compound & system & theory & remark & result \\
\hline
clean (111) facet of Cu & reaction Ru(tmm)(CO)3 → Ru(tmm)(CO)2* + CO* (Ru(tmm)(CO)3 = tricarbonyl(trimethylenemethane)ruthenium) at a full inhibitor layer of trichloro(propyl)silane (bound by Si(nPr)Cl3 → SiC3H7Cl2* + Cl*; 2.0 per nm²), 1.48 nm² supercell & rev-vdW-DF2//r2SCAN+rVV10 & not checked against measurements; a spectator ligand has slipped on or left its metal; the inhibitors move aside, over an unknown barrier & TS energy relative to separated reactants 1.69 eV; activation energy from the adsorbed state 2.16 eV; inhibitor-induced shift in transition-state energy (inhibited minus uninhibited surface, each at its best site) 1.75 eV; E(adsorbed products) − E(separated reactants) 1.66 eV \\
clean (111) facet of Pt & reaction MoO2Br2 → MoO2Br* + Br*, 1.07 nm² supercell & RPBE//r2SCAN+rVV10 & r2SCAN+rVV10 missed its lab check on barriers; its electronic state is in doubt & TS energy relative to separated reactants 0.81 eV \\
amorphous Si3N4 with 4.3 NH2 and 4.3 NH per nm² & reaction N-H* + Mo(NMe2)4 → N-Mo(NMe2)3* + HNMe2 (Mo(NMe2)4 = tetrakis(dimethylamido)molybdenum) at a full inhibitor layer of acetylacetone (enol) (bound by Hacac + NH2* → C5H7O2* + NH3; 3.4 per nm²), less one molecule per cell,, 1.16 nm² cell & r2SCAN+rVV10 & not checked against measurements; its edge-sharing tetrahedra may be unusually reactive; one patch of a glass that a learned potential made; the slab has a lower form & TS energy relative to separated reactants 2.64 eV; activation energy from the adsorbed state 3.67 eV; inhibitor-induced shift in transition-state energy (inhibited minus uninhibited surface, each at its best site) 2.76 eV; reaction energy including product desorption, relative to the separated reactants 0.99 eV \\
clean (110) facet of W & reaction MoCl5 → MoCl4* + Cl* at a full inhibitor layer of 2,2,6,6-tetramethyl-3,5-heptanedione (enol) (bound by Hthd → C11H19O2* + ½ H2; 1.3 per nm²), 1.48 nm² supercell & r2SCAN+rVV10 & not checked against measurements; from a constrained structure, not a true saddle & TS energy relative to separated reactants -4.11 eV; inhibitor-induced shift in transition-state energy (inhibited minus uninhibited surface, each at its best site) 2.65 eV \\
a-SiO₂ with a surface OH coverage of 4.1 per nm² & reaction [C5H13O2Si]* + Ru(tmm)(CO)3 → [C5H13O2Si]Ru(tmm)(CO)2* + CO (Ru(tmm)(CO)3 = tricarbonyl(trimethylenemethane)ruthenium) at a full inhibitor layer of trimethoxy(propyl)silane (bound by Si(nPr)(OMe)3 + H* → SiC5H13O2* + CH4O; 2.8 per nm²), 1.45 nm² supercell & ωB97M-V//r2SCAN+rVV10 & not checked against measurements; an unconfirmed saddle; one patch of a glass that a learned potential made; the slab has a lower form & TS energy relative to separated reactants 1.05 eV; activation energy from the adsorbed state 1.56 eV \\
H-free a-SiO_xC_y with 9 at.% C (cell composition Si₄₂C₁₀O₆₄) & reaction Si-O + NH3 → Si-NH2 + H-O of one molecule with one Si-O bond, single 1.67 Å bond picked for low TS energy, attacked Si 4-fold coordinated by O, leaving O 2-fold coordinated by Si, bond angle at that O 158° & rev-vdW-DF2 on r2SCAN+rVV10 geometries & barely checked against measurements; the glass is a bond-switching model; probably about 0.2 eV too low, to judge by coupled cluster on molecules & E_TS (vs. free gas + empty glass) -0.25 eV \\
clean (0001) facet of Ru & reaction HfCp(NMe2)3 → Hf(C5H5)(NMe2)2* + NMe2* (HfCp(NMe2)3 = (cyclopentadienyl)tris(dimethylamido)hafnium) at a full inhibitor layer of 1,3-dimethylimidazol-2-ylidene (bound by IMe → C5H7N2* + ½ H2; 3.8 per nm²), 1.57 nm² supercell & rev-vdW-DF2//r2SCAN+rVV10 & not checked against measurements; a surface atom is drawn up, over an unknown barrier; from a constrained structure, not a true saddle & TS energy relative to separated reactants 5.19 eV; activation energy from the adsorbed state 5.79 eV; inhibitor-induced shift in transition-state energy (inhibited minus uninhibited surface, each at its best site) 6.96 eV \\
a-Al₂O₃ with a surface OH coverage of 7.2 per nm² & reaction [C2H5O]* + HfCl4 → Cl* + [C2H5O]HfCl3 at a full inhibitor layer of ethanol (bound by EtOH + OH* → C2H5O* + H2O; 5.4 per nm²), 1.11 nm² supercell & optB88-vdW//r2SCAN+rVV10 & not checked against measurements; from a constrained structure, not a true saddle; one patch of a glass that a learned potential made; the slab has a lower form & TS energy relative to separated reactants -0.53 eV; activation energy from the adsorbed state 0.44 eV \\
hydrogenated amorphous silicon carbon nitride (SiCN:H) with 39 at.% H (model composition Si₃₆N₂₂C₂₈H₅₄) & reaction Si-H + H2S → Si-SH + H2 of one molecule with one Si-H bond, one site selected for low TS energy, d(Si–H) = 1.49 Å, attacked Si with 1 H, 2 N and 1 C neighbors, leaving H with 1 Si & r2SCAN on r2SCAN+rVV10 geometries & barely checked against measurements; the glass is a bond-switching model; other bonds change too; probably about 0.2 eV too low, to judge by coupled cluster on molecules & E_TS (vs. free gas + empty glass) 1.69 eV; activation energy relative to the molecule's lowest-energy state next to the bond 1.90 eV \\
a-Ga₂O₃ & reaction Ga-O + H2O → Ga-OH + H-O of one molecule with one Ga-O bond, attack at the Ga of one GaO4 unit, 1.82 Å bond taken as typical, leaving O shared by 3 Ga at 119° and 133° to this bond & rev-vdW-DF2 on r2SCAN+rVV10 geometries & barely checked against measurements; a learned potential made the glass; other bonds change too; probably about 0.2 eV too low, to judge by coupled cluster on molecules; the search is unsure in glasses with a metal; the attacked bond doesn't fully break & E_TS (vs. free gas + empty glass) 1.36 eV; activation energy relative to the molecule's lowest-energy state next to the bond 2.02 eV \\
bare Mo(110) & reaction [C4H9S]* + HfCl4 → Cl* + [C4H9S]HfCl3 at a full inhibitor layer of butanethiol (bound by BuSH → C4H9S* + ½ H2; 5.9 per nm²), 1.54 nm² cell & rev-vdW-DF2//r2SCAN+rVV10 & not checked against measurements; from a constrained structure, not a true saddle; the top may be a constrained point on the way into the layer & TS energy relative to separated reactants 2.98 eV \\
a-HfO₂ with a surface OH coverage of 6.7 per nm² & reaction O-H* + HfCp(NMe2)3 → O-Hf(C5H5)(NMe2)2* + HNMe2 (HfCp(NMe2)3 = (cyclopentadienyl)tris(dimethylamido)hafnium) at a full inhibitor layer of acetylacetone (enol) (bound by Hacac + OH* → C5H7O2* + H2O; 3.3 per nm²), 1.19 nm² supercell & ωB97M-V//r2SCAN+rVV10 & not checked against measurements; a higher saddle may lie on the way; a surface atom is drawn up, over an unknown barrier; an unconfirmed saddle; one patch of a glass that a learned potential made & TS energy relative to separated reactants 1.63 eV; activation energy from the adsorbed state 2.51 eV; inhibitor-induced shift in transition-state energy (inhibited minus uninhibited surface, each at its best site) 3.44 eV \\
amorphous sp² network of BN & reaction B-N + H2 → B-H + H-N of one molecule with one B-N bond, one 1.51 Å bond screened for low saddle-point and product energies, nearest neighbours 3 N for the attacked B and 3 B for the leaving N, whose remaining bonds lie 105° and 135° from this one & PBE0-D3(BJ) on r2SCAN+rVV10 geometries & barely checked against measurements; the glass is a bond-switching model; probably about 0.2 eV too low, to judge by coupled cluster on molecules; the highest of 3 saddles & E_TS (vs. free gas + empty glass) 1.11 eV; activation energy relative to the molecule's lowest-energy state next to the bond 1.05 eV \\
H-capped silicon (100)-(2×1) surface, one H on each atom of the dimers & reaction Si-H* + Ru(EtCp)2 → Si-Ru(EtCp)* + EtCpH (Ru(EtCp)2 = bis(ethylcyclopentadienyl)ruthenium) at a full inhibitor layer of butylphosphonic acid (bound by BuPO3H2 + H* → PC4H10O3* + H2; 5.1 per nm²), 1.18 nm² supercell & r2SCAN+rVV10 & not checked against measurements; a surface atom is drawn up, over an unknown barrier; from a constrained structure, not a true saddle; its electronic state is in doubt; other bonds change too & TS energy relative to separated reactants 5.81 eV; activation energy from the adsorbed state 6.43 eV \\
otherwise H-terminated 4H-SiC(000-1) with bilayer steps & reaction SiCl3CH3(g) → SiCl2CH3* + Cl* (dissociative adsorption) at two neighbouring atoms of a step's edge (bare Si and bare Si), 2.62 nm² surface cell & r2SCAN+rVV10 & this method missed its lab check on barriers; a barrierless path may exist; a higher saddle may lie on the way; a spin crossing wasn't calculated; a structure isn't fully relaxed; its electronic state is in doubt & transition state energy with respect to the isolated reactants 0.06 eV \\
amorphous WO₃, OH coverage 4.1 nm⁻² (native WOx model) & reaction O-H* + HfCl4 → O-HfCl3* + HCl at a full inhibitor layer of (dimethylamino)trimethylsilane (bound by SiMe3(NMe2) + H* → SiC3H9* + C2H7N; 2.7 per nm²), less one molecule per cell,, 1.46 nm² supercell & r2SCAN+rVV10 & not checked against measurements; from a constrained structure, not a true saddle; one patch of a glass that a learned potential made & TS energy relative to separated reactants 0.57 eV; activation energy from the adsorbed state 1.72 eV; inhibitor-induced shift in transition-state energy (inhibited minus uninhibited surface, each at its best site) 1.39 eV \\
a-Si₄O₅N₂ & reaction Si-N + H2O → Si-OH + H-N of one molecule with one Si-N bond, one typical 1.73 Å Si–N bond, bonded neighbours: 2 O and 2 N for the target Si, 3 Si for the outgoing N, whose back-bonds lie at 131° and 131° to the bond & PBE0-D3(BJ) on r2SCAN+rVV10 geometries & barely checked against measurements; a learned potential made the glass; probably about 0.2 eV too low, to judge by coupled cluster on molecules; the attacked bond doesn't fully break; a higher saddle may lie on the way & E_TS (vs. free gas + empty glass) 1.41 eV; activation energy relative to the molecule's lowest-energy state next to the bond 2.01 eV \\
a-TiO₂ with a surface OH coverage of 4.1 per nm² & reaction O-H* + MoCl5 → O-MoCl4* + HCl at a full inhibitor layer of butanethiol (bound by BuSH + OH* → C4H9S* + H2O; 2.7 per nm²), 1.46 nm² supercell & r2SCAN+rVV10 & not checked against measurements; a lower path may exist; an unconfirmed saddle; one patch of a glass that a learned potential made & TS energy relative to separated reactants -0.03 eV; activation energy from the adsorbed state 1.59 eV; inhibitor-induced shift in transition-state energy (inhibited minus uninhibited surface, each at its best site) 0.95 eV \\
OH-covered Cu₂O(100) (5.6 bridging OH per nm²), a model for native Cu oxide & reaction Ru(EtCp)(dmpd) → C14H19Ru* + H* (by C-H scission; Ru(EtCp)(dmpd) = (2,4-dimethylpentadienyl)(ethylcyclopentadienyl)ruthenium), 1.43 nm² supercell & HSE06-D3(BJ)//r2SCAN+rVV10 & r2SCAN+rVV10 missed its lab check on barriers & TS energy relative to separated reactants 0.42 eV \\
pristine (100) surface of TiN & reaction WF6 → WF5* + F* at a full inhibitor layer of acetylacetone (enol) (bound by Hacac → C5H7O2* + ½ H2; 3.4 per nm²), 1.78 nm² supercell & r2SCAN+rVV10 & not checked against measurements & TS energy relative to separated reactants 0.69 eV; inhibitor-induced shift in transition-state energy (inhibited minus uninhibited surface, each at its best site) 3.81 eV \\
AlN(0001), with NH2 on three in four of the top Al atoms and NH3 on the rest, carrying the product of N-H* + RuO4 → N-RuO3(OH)* & reaction RuO3(OH)* + H2 → RuHO2(OH)2*, 1.00 nm² supercell & r2SCAN+rVV10 & not checked against measurements; the polar slab has an unscreened field; the reference surface relaxed to a lower form; the surface rearranged as it relaxed & TS energy relative to separated reactants 2.01 eV; highest barrier measured from an on-path minimum 2.08 eV \\
hydrogenated amorphous silicon carbide (SiC:H) with 42% H (modelled as Si40C44H60) & reaction Si-Si + H2 → Si-H + H-Si of one molecule with one Si-Si bond, at one 2.4 Å bond picked as typical, with the attacked Si bonded to 3 C and 1 Si, and the leaving Si to 1 H, 1 C and 2 Si at angles of 106°, 107° and 115° to the bond & rev-vdW-DF2 on r2SCAN+rVV10 geometries & barely checked against measurements; the glass is a bond-switching model; other bonds change too; probably about 0.2 eV too low, to judge by coupled cluster on molecules; the highest of 2 saddles; a higher saddle may lie on the way & E_TS (vs. free gas + empty glass) 2.39 eV; activation energy relative to the molecule's lowest-energy state next to the bond 2.50 eV \\
7 at.% F-doped silica glass (SiOF) modeled as Si₃₆F₈O₆₈ & reaction Si-O + HCl → Si-Cl + H-O of one molecule with one Si-O bond, at one 1.59 Å bond picked as typical, with the attacked Si bonded to 1 F and 3 O, and the leaving O to 2 Si at an angle of 153° to the bond & r2SCAN on r2SCAN+rVV10 geometries & barely checked against measurements; the glass is a bond-switching model; probably about 0.2 eV too low, to judge by coupled cluster on molecules; the attacked bond doesn't fully break & E_TS (vs. free gas + empty glass) 1.98 eV; activation energy relative to the molecule's lowest-energy state next to the bond 2.02 eV \\
organosilicate glass (SiCOH) with two methyl groups to three Si (modelled as Si27C18O45H54) & reaction Si-O + H2 → Si-H + H-O of one molecule with one Si-O bond, at one 1.64 Å bond picked as typical, with the attacked Si bonded to 3 O and 1 C, and the leaving O to 2 Si at an angle of 134° to the bond & r2SCAN+rVV10 & barely checked against measurements; the glass is a bond-switching model; probably about 0.2 eV too low, to judge by coupled cluster on molecules & E_TS (vs. free gas + empty glass) 2.72 eV; activation energy relative to the molecule's lowest-energy state next to the bond 2.80 eV \\
clean (0001) facet of Co & reaction CoCp2 → Co(C5H5)* + C5H5* (CoCp2 = bis(cyclopentadienyl)cobalt) at a full inhibitor layer of acetylacetone (enol) (bound by Hacac → C5H7O2* + ½ H2; 2.7 per nm²), 1.47 nm² supercell & optB88-vdW//r2SCAN+rVV10 & not checked against measurements; a structure isn't fully relaxed; a surface atom is drawn up, over an unknown barrier; from a constrained structure, not a true saddle; the inhibitors move aside, over an unknown barrier & TS energy relative to separated reactants 4.02 eV; activation energy from the adsorbed state 4.78 eV; inhibitor-induced shift in transition-state energy (inhibited minus uninhibited surface, each at its best site) 4.85 eV \\
amorphous Si2N2O & reaction Si-O + H2O → Si-OH + H-O of one molecule with one Si-O bond, mean over 3 typical bonds & PBE0-D3(BJ) on r2SCAN+rVV10 geometries & barely checked against measurements; a learned potential made the glass; probably about 0.2 eV too low, to judge by coupled cluster on molecules; at some sites the attacked bond doesn't fully break & E_TS (vs. free gas + empty glass) 2.29 eV \\
OH-terminated a-MoO₃ (4.1 OH/nm²) as a model for molybdenum native oxide & reaction O-H* + Ru(tmm)(CO)3 → O-Ru(CO)3(tmm·H)* (Ru(tmm)(CO)3 = tricarbonyl(trimethylenemethane)ruthenium) at a full inhibitor layer of acetic acid (bound by AcOH + OH* → C2H3O2* + H2O; 4.1 per nm²), less one molecule per cell,, 1.46 nm² supercell & optB88-vdW//r2SCAN+rVV10 & not checked against measurements; a structure isn't fully relaxed; from a constrained structure, not a true saddle; one patch of a glass that a learned potential made; the reference layer relaxed to a lower form & TS energy relative to separated reactants 0.34 eV; activation energy from the adsorbed state 1.05 eV; inhibitor-induced shift in transition-state energy (inhibited minus uninhibited surface, each at its best site) 0.34 eV \\
hydrogenated amorphous silicon carbon nitride (SiCN:H) with 21 at.% H (model composition Si₄₆N₃₂C₂₆H₂₈) & reaction Si-N + HF → Si-F + H-N of one molecule with one Si-N bond, for one typical Si–N bond of length 1.73 Å, Si bound to 2 N and 2 C, departing N bound to 3 Si, Si–N–Si angles of 121° and 122° to this bond & rev-vdW-DF2 on r2SCAN+rVV10 geometries & barely checked against measurements; the glass is a bond-switching model; this glass's gap and easiest reactions may be those of defects; probably about 0.2 eV too low, to judge by coupled cluster on molecules; the highest of 2 saddles; the attacked bond doesn't fully break & E_TS (vs. free gas + empty glass) 1.05 eV; activation energy relative to the molecule's lowest-energy state next to the bond 1.36 eV \\